r2SCAN+D3(BJ) gives the (11-20) surface plane of rhombohedral InAlAsBi (R3m) (thickness t = 20.1 Å) an EA of 4.2 eV. PBEsol+D3(BJ) predicts that the (11-20) surface plane of rhombohedral Al₃Ga₂Sb₄As (R3m) (thickness t = 8.7 Å) has an EA of 3.9 eV. GGA-PBE predicts that monoclinic magnesium vanadium oxide MgV₂O₆ (C2/m) has a unit-cell parameter a of 10.11 Å, a lattice parameter b of 3.471 Å and a c-axis lattice parameter of 7.093 Å. HSE06 gives the (100) surface plane of alpha-cristobalite SiO₂ (thickness t = 12.7 Å) a theoretical E_g of 3.8 eV. Experimentally, bulk SiO2 (amorphous, fused silica) has a band gap of 9.0 eV (298 K). GGA-PBEsol predicts that trigonal Sn₃Ge₉Si₄ (P3m1) has a heat of formation of 0.1 eV per atom. optB88-vdW predicts that orthorhombic hafnium titanium silicide HfTiSi₄ (F222) has an electronic density of states near the Fermi level (within about 0.2 eV) of 0.338 states/eV per atom. PW91 predicts that the (111) surface plane of L12 MnNi₃ (thickness t = 8.1 Å) has a work function φ of 4.5 eV. GGA-PBEsol predicts that monoclinic gallium aluminum sulfide GaAlS₃ (C2/m) (remark: doubtful: it includes the strain energy of another functional's geometry) has a heat of formation of -0.9 eV per atom. r²SCAN gives In2BAlN4 (I-4) a heat of formation of -0.6 eV per atom. GGA-PBEsol gives TaWC (P3m1) a heat of formation of -0.4 eV per atom. HSE06@PBE predicts that a neutral H interstitial in rutile MgF2 (P42/mnm) (24-atom cell) (remark: doubtful) has a theoretical widest band gap in the vicinity of the Fermi level of 4.025 eV. When undoped MgF2 (P42/mnm) is measured, the band gap is 12.0 eV. r²SCAN gives V substituting for Sn in SnSi2O6 (C2) (1 in 4) a total spin moment per cell of 1 μ_B and a largest local magnetic moment (spin contribution) of 0.733 μ_B. vdW-DF-cx gives the (110) surface plane of B2 AlCo (thickness t = 10.0 Å) a work function φ of 5.0 eV. r²SCAN predicts that Y2Lu2S3O3 (C2) has a mean bond length at the O site for 4-fold coordination of 2.467 Å and a mean bond length at the S site for 4-fold coordination of 2.691 Å. GGA-PBEsol predicts that a neutral Hᵢ center in tetragonal W-Mo compound W₃Mo₂ (I4/mmm) (periodic cell with 25 atoms) has a maximum host-atom displacement Δr_max of 0.069 Å. LDA predicts that a neutral V_Pd center in tetragonal potassium palladium chloride K₂PdCl₄ (P4/mmm) (28-atom simulation cell, +0.75% equibiaxial strain parallel to (001)) (remark: doubtful: the moment doesn't fit the electron count, so bands are partly filled on this k-mesh) has a total spin moment per cell of 1.02 μ_B and a largest local magnetic moment (spin contribution) of 0.187 μ_B. rev-vdW-DF2 gives a Sb_Se center in tetragonal iron selenide FeSe (P4/nmm) (6.25% Sb doping) (remark: doubtful) a unit-cell parameter a of 3.635 Å, a c-axis lattice parameter of 5.563 Å, an average bond length at the dopant site (4 nearest neighbors) of 2.508 Å and a per-atom volume change ΔV/V_0 of 1.230 %. GGA-PBEsol predicts that a neutral Ge_Si center (site 4 of 5) in monoclinic W₂Ta₂Ge₃Si₅ (Pm) (periodic cell with 24 atoms) has an electronic density of states near the Fermi level (within about 0.4 eV) of 0.255 states/eV per atom. HSE06@PBE gives the (11-20) surface plane of wurtzite AlN (P6₃mc) (thickness t = 7.8 Å) a theoretical E_g of 4.0 eV. Experimentally, bulk AlN (2H, P63mc) has a band gap of 6.2 eV (300 K). HSE06@PBE gives the (100) surface plane of tetragonal AlGa₂PAs₂ (I-4m2) (thickness t = 7.9 Å) a theoretical E_g (direct) of 2.269 eV. r2SCAN+D3(BJ)-ATM gives a neutral V_N center (next to 6 Ti) in monoclinic zirconium titanium nitride ZrTi₅N₆ (C2/m) (vs. pure elements, 24 atoms/cell) (remark: doubtful: it includes the strain energy of another functional's geometry) a formation energy E_f of 3.2 eV. LDA predicts that monoclinic indium gallium aluminum arsenide InGa₂Al₂As₅ (Cm) has a volume per atom of 23 Å³ per atom. r²SCAN predicts that the (11-20) surface plane of trigonal AlGaBAs₃ (P3m1) (thickness t = 3.8 Å) has an ionization potential of 5.7 eV. GGA-PBEsol gives rhombohedral aluminum gallium hydride Al₃GaH₁₂ (R-3m) a density of 1.451 g/cc, a mean nearest-neighbour (NN) spacing of 1.725 Å, a unit-cell parameter a of 6.400 Å, a c-axis lattice parameter of 15.76 Å, a mean bond length at the Al site for 6-fold coordination of 1.726 Å and a mean bond length at the Ga site for 6-fold coordination of 1.727 Å.